Computed values

DFT (PBEsol) run on 4H-silicon carbide, W incorporated on the Si sublattice (WSi), polytype 4H, Si k-site, defect charge +1, spin S = 1/2 (remark: its small supercell probably lowers the symmetry; rough, as its electronic state depends on the k-points) finished: distance from W to C (the 2 nearest C) = 1.98 Å, distance from W to C (the 3rd nearest C) = 1.99 Å, distance from W to C (the 4th nearest C) = 2.01 Å